Computed values

| Compound | Symmetry | System | Theory | Remark | Result |
|---|---|---|---|---|---|
| trigonal WMo$_2$S$_5$Te | #156 | - | rVV10 | - | elastic constant C44 15.24 GPa; Poisson's ratio (Hill average) 0.238 |
| Ti$_2$AlN MAX phase | - | - | CHGNet 0.3.0 (machine-learned potential) | - | volume 13.2 Å³/atom |
| trigonal Mo$_2$Ru$_3$Ni | #156 | - | r2SCAN+rVV10 | - | volume 13.7 Å³/atom |
| Ga3BAs4 | R3m | - | PET-OMat-S (machine-learned potential) | - | formation energy -0.10 eV/atom |
| tetragonal V$_2$MoSi | #131 | - | BEEF-vdW | doubtful: it includes the strain energy of another functional's geometry | formation energy -0.45 eV/atom |
| Tl3TeCl | C2/m | - | OFR2 | - | theoretical band gap 0.56 eV |
| cubic NbCoNiAl | #216 | - | DFT-r2SCAN | - | density of states within about 0.2 eV of the Fermi level 0.681 states/eV per atom; mean Fermi velocity 2.941 10⁵ m/s; spin polarisation near the Fermi level -51.83 %; largest spin moment on one atom 1.445 μB |
| rhombohedral LaZnPO | #166 | - | DFT (LDA) | doubtful: it includes the strain energy of another functional's geometry | formation energy -2.04 eV/atom |
| tetragonal NaZn$_2$GaO$_4$ | #121 | -1% biaxial strain in the (110) plane | HSE12 | - | theoretical band gap 3.87 eV |
| orthorhombic titanium tungsten molybdenum silicide (TiWMo2Si8) | No. 47 | - | DFT-PBEsol | - | phonon-limited resistivity at 300 K 17.5 μΩ cm |
| trigonal NbVInC | #164 | - | DFT-PBEsol | - | phonon-limited resistivity at 300 K 43.0 μΩ cm |
| monoclinic AlGaAsSb | #9 | - | DFT-PBEsol | - | bulk modulus 61 GPa |
| monoclinic Ti$_2$ZnN | #12 | - | PET-OMat-S (machine-learned potential) | - | volume 13.2 Å³/atom |
| LuTe | P-6m2 | on the lattice of ZrTe | DFT-r2SCAN | - | mean distance to the nearest neighbour 2.928 Å; mean distance from the Lu site to its 6 nearest neighbours 2.928 Å |
| Cr2Co | Fd-3m | -1.5% biaxial strain in the (111) plane, other dimensions held | mBEEF | - | energy relative to the unstrained cell 9.357 meV/atom; mean in-plane stress, positive in tension -9.267 GPa |
| monoclinic ScInAl$_2$N$_4$ | #10 | - | DFT-r2SCAN | - | volume 10.1 Å³/atom |
| rhombohedral LiAgPb$_2$I$_6$ | #146 | at 4 GPa | DFT-PBEsol | - | volume 31.6 Å³/atom |
| tetragonal Li$_2$CaOSe | #123 | - | DFT-PBEsol | - | formation energy -1.93 eV/atom |
| rhombohedral Na$_2$ClBr | #166 | - | DFT-PBEsol | - | volume 24.0 Å³/atom |
| YTiAl | P4/nmm | - | PBEsol+DMFT | - | largest lasting moment of a d shell in the paramagnet 0.388 μB; largest instantaneous moment of a d shell 1.691 μB; mass enhancement of the quasiparticles 1.208 |
| tetragonal Mg$_2$NbCu$_3$ | #123 | - | DFT-r2SCAN | - | density of states within about 0.2 eV of the Fermi level 0.418 states/eV per atom; Drude plasma energy (mean over directions) 5.865 eV; Drude plasma energy (in the basal plane) 6.723 eV; Drude plasma energy (along c) 3.578 eV; resistivity times mean free path, ρλ (mean over directions) 10.56 10⁻¹⁶ Ω m²; resistivity times mean free path, ρλ (in the basal plane) 8.059 10⁻¹⁶ Ω m² |
| rhombohedral Zr$_2$InAs | #160 | - | HSEsol | - | volume 21.7 Å³/atom |
| orthorhombic V$_5$Fe | #65 | - | SevenNet-0 (machine-learned potential) | without LO-TO splitting | highest zone-center phonon frequency 265 cm-1 |
| Mg2AsSbO6 | R-3 | - | r2SCAN+D3(BJ) | without LO-TO splitting | highest zone-center phonon frequency 651 cm-1 |
| CaIn2Si2 | P-3m1 | - | SCAN | - | formation energy -0.18 eV/atom |
| trigonal VInBiF$_6$ | #143 | - | N12-SX | - | net magnetic moment 0.33 μB/atom |
| monoclinic CdAl$_2$Te$_2$Se$_2$ | #5 | - | DFT-HSE06 | - | density 4.645 g/cm³; mean distance to the nearest neighbour 2.511 Å; lattice constant a 8.410 Å; lattice constant b 11.25 Å; lattice constant c 6.003 Å; β of the conventional cell 133.2 ° |
| CSi3 | C2/m | - | DFT-HSE06 | - | theoretical band gap 0.00 eV |
| 1T-platinum disulphide | #164 | +3% biaxial strain in the (10-10) plane | GFN1-xTB (tight binding) | - | lowest optical phonon at the zone centre (negative if imaginary) -325.2 cm⁻¹ |
| tetragonal TaNbZn$_2$ | #123 | - | PET-OMat-S (machine-learned potential) | - | volume 16.2 Å³/atom |
| Mn3MoRu2 | P4/mmm | - | PBEsol+SOC | doubtful | net magnetic moment 1.23 μB/atom |
| rhombohedral YGaCO | #166 | - | HSE12 | - | volume 13.5 Å³/atom |